Computed values

Compound	Space group	Case	Functional	Remark	Result
Rh4Cu	R-3m	-	DFT (PBEsol)	-	second-order elastic constant C33 479.6 GPa; second-order elastic constant C44 114.2 GPa; Hill-averaged Poisson ratio 0.276; vL (polycrystal) 6.129 km/s; isotropic aggregate VS 3.408 km/s; Debye temperature derived from elastic moduli 478.5 K
In2Al2BAs3P2	Cm	-	PET-OMat-S+D3(BJ) (machine-learned potential)	-	bulk modulus B0 75 GPa
TaCo	Cmcm	(1 1 0) face, 12.7 Å thick layer	vdW-DF2	doubtful: it includes the strain energy of another functional's geometry	E_surf 2.06 J m-2
ZrSn3S7Se	Pm	sheet, 2 layers	HISS	-	ionisation energy 7.18 eV